Ru2Co (space group P-3m1) / PW91 / calculated band gap 0.00 eV
Pb4HfZrSn2O12 (space group Amm2), +1% biaxial strain in the (100) plane / PBEsol / calculated band gap 2.28 eV
cubic AgSc2Sn (space group F-43m), on the lattice of Li2AgSn / LDA / calculated band gap 0.00 eV
LuTiSO6 (space group P312) / r²SCAN / calculated band gap 0.00 eV